Simulation summary

| compound | space group | system | method | remark | result |
|---|---|---|---|---|---|
| 1T-TiS₂ monolayer, free-standing, with one top-side S point vacancy and one Mg atom | - | saddle-point geometry for through-sheet diffusion | r²SCAN+rVV10 | - | height relative to the layer mid-plane (negative below) 0.53 Å; atoms-in-molecules (AIM) charge on Mg 1.65 e; site-projected moment of Mg (Hirshfeld scheme) 0.02 μ_B; spin moment of the whole cell (N↑ − N↓) 4 μ_B; nearest-neighbor Mg–S distance 2.40 Å; nearest-neighbor Mg–Ti distance 2.82 Å |
| Si2Cl6 adsorbed on bare rutile SnO2(110) | - | coverage 0.78 per nm², intact | r²SCAN+rVV10 | at best metastable, as a reacted form is lower in r2SCAN+rVV10 | VL shift upon adsorption -0.95 eV |
| reaction Ru(CH2CHCH2)2(cod)* + H* → Ru(CH2CHCH2)(cod)* + CH3CHCH2* on Ru(0001) | - | cod: 1,5-cyclooctadiene | harmonic transition-state theory on r²SCAN+rVV10//rev-vdW-DF2 | the same calculation in rev-vdW-DF2 missed its lab check on barriers | log10 k_fwd (s⁻¹ per site, unit coverages) at 200 °C 0.3; log10 k_fwd (s⁻¹ per site, unit coverages) at 300 °C 2.7; log10 k_fwd (s⁻¹ per site, unit coverages) at 400 °C 4.4; base-10 logarithm of the per-site reverse rate constant in s⁻¹ at 300 °C and unit coverages -18.7 |
| Sn + Xe system (two neutral atoms in free space) | - | lowest state found, referenced to the free atoms | scalar-relativistic r²SCAN | not checked against measurements | interaction energy at a separation of 1.4 Å 66.98 eV; interaction energy at a separation of 1.5 Å 47.34 eV; interaction energy at a separation of 1.6 Å 33.59 eV; interaction energy at a separation of 1.8 Å 16.86 eV; interaction energy at a separation of 2 Å 8.310 eV; interaction energy at a separation of 2.2 Å 3.958 eV |
| substitutional Mg at a top-layer Si site of the Si-terminated PtSi(011) surface | - | b < a < c setting | r²SCAN+rVV10 on rescaled rev-vdW-DF2 geometries | the same calculation in rev-vdW-DF2 missed its lab check on pure metals | E_sub (Mg replacing Si, solid Mg and Si as references) -0.92 eV; E_segr from a like site at 5.1 Å depth to this site (negative if exothermic) -0.38 eV |
| perovskite-phase SrTiO₃ with Mg occupying 1 of the Ti sites and La occupying 2 of the Sr sites in 4 formula units | - | lowest-energy config. found, stress = 0, SG P1, pseudocubic a ≤ b ≤ c | LDA | the same calculation in PBEsol on the r2SCAN+rVV10 structure missed its lab check | a-axis high-frequency permittivity ε∞ 5.53; high-frequency dielectric constant along b 5.60; optical permittivity ε∞ along c 5.68 |
| the gas-phase dissociation PH2Et → PH2 + C2H5 | - | - | r²SCAN-D4//ωB97X-D3(BJ) | not checked against measurements | bond strength (BDE, 0 K) 2.64 eV |
| pentatitanium trisilicide | P6₃/mcm | missing silicon atom (v_Si) | RPBE | the same calculation in r2SCAN missed its lab check on diffusion in compounds | effective energy of formation of the defect at 300 °C, stoichiometric crystal 1.98 eV |
| the aqueous cleavage of the Ge-Ge bond of GeH2(GeH3)-GeH3 (a cluster model of germanium) by H3PO4 | - | 3 further explicit waters, etchant at 1 mol/L, direct path with no adduct | PBE0-D3(BJ)/SMD//B3LYP-D4 | this method missed its lab check | G_rel of the reactant complex (RC) at 25 °C, with the infinitely separated reactants set to zero 28.0 kJ/mol; Gibbs free energy of TS1 (Ge–O formation, Ge–Ge cleavage and H transfer) relative to the separated reactants at 25 °C 168.2 kJ/mol; Gibbs free energy of the intermediate (bond cleaved, new group on the central atom) relative to the separated reactants at 25 °C 154.8 kJ/mol; product-complex free energy at 25 °C, referenced to the free reactants 40.7 kJ/mol |
| gas-phase reaction PtCl2(tmeda) → PtCl2 + tmeda | - | tmeda: tetramethylethylenediamine | a collision-limit estimate on ωB97M-V//PBE0-D3(BJ) | not checked against measurements; spin-orbit coupling is treated only roughly | log10 k∞ (s⁻¹), upper bound, 200 °C -14.9; log10 k∞ (s⁻¹), upper bound, 300 °C -8.9; log10 k∞ (s⁻¹), upper bound, 400 °C -4.7 |
| otherwise clean Ge(001)-2×1 | - | reaction SiH2* → SiH* + H* (decomposition of an adsorbed fragment; the group's H moves to a surface Ge atom that is two bonds from its site) bridging the two atoms of one dimer (Ge and Ge), 2.56 nm² cell | r²SCAN+rVV10 | - | length of the newly formed H-Ge bond in the product 1.54 Å |
| Ru substituted at the Ir position in non-crystalline Ir₄₅Ta₅₅ | - | mean across local environments, one per site | PBEsol on r²SCAN geometries | the same calculation in r2SCAN missed its lab check; a learned potential made the glass; only 2 sites gave a value; sites were chosen for an easy hop of the host's atom | relative activation energy for vacancy hopping vs Ir (barrier difference less binding) -0.06 eV |
| the product complex of the gas-phase protolysis Ti(N(CH3)2)3Cp + HCl → Ti(N(CH3)2)2CpCl + HN(CH3)2 | - | singlet | ωB97X-D3(BJ) | - | Ti-N internuclear distance for the bond broken in going from reactants to products 2.48 Å; Ti–N Mayer BO (bond cleaved in the reaction) 0.33; H-Cl internuclear distance for the bond broken in going from reactants to products 2.11 Å; H–Cl Mayer BO (bond cleaved in the reaction) 0.12; r(Ti–Cl) for the bond made in the reaction 2.51 Å; MBO(Ti–Cl) for the bond formed during the reaction 0.86 |
| a-SiO₂ with an OH site density of 4.1 sites/nm² | - | reaction [C2H3O2]* + Ru(acac)3 → acac* + [C2H3O2]Ru(acac)2 (Ru(acac)3 = tris(acetylacetonato)ruthenium) at a full inhibitor layer of acetic acid (bound by AcOH + OH* → C2H3O2* + H2O; 3.4 per nm²), 1.45 nm² supercell, gas pressure 10 Pa | transition-state theory on HSE06-D3(BJ)//r²SCAN+rVV10 | not checked against measurements; crowded by its periodic images; from a constrained structure, not a true saddle; one patch of a glass that a learned potential made; the slab has a lower form; with estimated vibrations | log10 of the net rate per site in s⁻¹ at 150 °C, for this reaction in the absence of competing ones -22.2; log10 of the net rate per site in s⁻¹ at 250 °C, for this reaction in the absence of competing ones -18.9; log10 of the net rate per site in s⁻¹ at 350 °C, for this reaction in the absence of competing ones -16.6 |
| titanium diantimonide | I4/mcm | r²SCAN geometry | HSE06 | - | ρ₀λ product along a (constant mean free path approximation) 79.8 ×10⁻¹⁶ Ω m²; (ρ₀λ)_c, constant mean free path 57.2 ×10⁻¹⁶ Ω m²; resistivity scaling figure of merit ρλ (constant-λ approximation, from orientation-averaged σ) 70.5 ×10⁻¹⁶ Ω m² |
| AlN(101̄0) with each topmost Al capped by one OH and each topmost N by one H | - | etch step *Al + *OH + HF(g) → *Al-F + H2O(g) (HF turning OH into H2O), supercell cross-section 0.93 nm² | r²SCAN+rVV10 | the surface is metastable, as it has a lower form | vacuum-aligned HOMO level of the starting slab -6.95 eV; vacuum-aligned LUMO level of the starting slab -1.85 eV; Δμ⊥ per cell (initial surface → TS, outward positive) 0.06 e Å |